Simulation summary

Calculations on the band of the O-H stretch of OH bonded to Hf (one mode per cell) at the reacting site after the step (O)2HfCl2* + H2O → (O)2HfCl(OH)* + HCl (earlier: HfCl4 binds at O-H and loses Cl as HCl, then the grafted group loses Cl as HCl to another O-H) on a-SiO2 with 4.1 surface OH sites per nm² (cell area 1.5 nm²) with DFT (PBEsol) (remark: not checked against measurements; one small patch, and a learned potential made the glass; the product may have lower forms) yield an out-of-plane IR intensity per cell of 85 km/mol.
Calculations on the band of the free N-H stretch of hydrogen-bonded NH2 bonded to Hf and Si (one mode per cell) at the reacting site before the step N-HfCl(NH2)2* + NH3 → N-Hf(NH2)3* + HCl (earlier: HfCl4 binds at N-H and loses Cl as HCl, then NH3 replaces the grafted group's Cl with NH2, releasing HCl (twice)) on β-phase Si3N4 (0001) surface with areal densities of 6.0 NH2/nm² and 6.0 NH/nm² (cell area 1.5 nm²) with rev-vdW-DF2 (remark: not checked against measurements) yield an out-of-plane IR intensity per cell of 6.0 km/mol.
With rev-vdW-DF2, we obtain for the band of the symmetric W-O stretch of O bonded to Mo and two W (mixed with the Mo-O stretch of O bonded to Mo and two W; one mode per cell) at the reacting site before the step MoO2Cl* → MoO2* + Cl* (earlier: MoO2Cl2 dissociates at its bond to Cl) on W(110) with no preadsorbed species (cell area 1.1 nm²) (remark: not checked against measurements; other bonds also changed, which the equation doesn't show) an out-of-plane IR intensity per cell of 1.3 km/mol.
Calculations on the band of the antisymmetric C-H stretch of CH3 bonded to Ge (2 modes per cell) at the reacting site before the step CH3* + H* → CH4(g) (at two bonded surface atoms (Ge-CH3 and Ge-H)) on Si(110) slab with H atoms on the remaining surface sites (cell area 1.3 nm²) with r²SCAN+rVV10 (remark: not checked against measurements) yield an out-of-plane IR intensity per cell of 0.4 km/mol.
Calculations on the band of the antisymmetric Si-C stretch of CH3 bonded to Si (mixed with the rock of CH3 bonded to Si; 2 modes per cell) at the reacting site after the step SiMe3(NMe2) → SiMe3* + NMe2* on Al(111) with no preadsorbed species (cell area 1.1 nm²) with r²SCAN+rVV10 (remark: not checked against measurements; the product may have lower forms) yield an out-of-plane IR intensity per cell of 0.0 km/mol.
Calculations on the band of the C-H stretch of CH2 bonded to Al and C (the lower in wavenumber of 2 such; one mode per cell) at the reacting site after the step O-H* + AlEt3 → O-AlEt2* + C2H6 on HfO2(-111) (monoclinic, hydroxylated, terminal OH 2.3/nm², bridging OH 2.3/nm²) (cell area 1.3 nm²) with r²SCAN+rVV10 (remark: not checked against measurements; the product may have lower forms) yield an out-of-plane IR intensity per cell of 17 km/mol.
With r²SCAN+rVV10, we obtain for the band of the skeletal bend at CH bonded to two C and Ru (mixed with the antisymmetric Ru-C stretch of CH bonded to two C and Ru; the 3rd highest in wavenumber of 3 such; 2 modes per cell) at the reacting site after the step Ru(EtCp)2 → C14H17Ru* + H* (Ru(EtCp)2 dissociates at a C-H bond of an ethyl's CH3) on Ir(111) covered by a quarter monolayer of fcc-hollow O in a (2×2) structure (cell area 1.0 nm²) (remark: not checked against measurements; the product may have lower forms) an out-of-plane IR intensity per cell of 0.1 km/mol.
With DFT (PBEsol), we obtain for the band of the Ge-B stretch of BH2 bonded to two Ge (mixed with the skeletal bend at GeH bonded to B and two Ge; the higher in wavenumber of 2 such; one mode per cell) at the reacting site after the step BH3(g) → BH2* + H* (at the two atoms of one dimer (bare Ge and bare Ge)) on Ge(001)-2×1 surface without adsorbates (cell area 2.6 nm²) (remark: not checked against measurements; other bonds also changed, which the equation doesn't show; the product may have lower forms; rough, from few k-points) an absolute IR intensity A per cell (E ∥ surface, both directions summed) of 73 km/mol.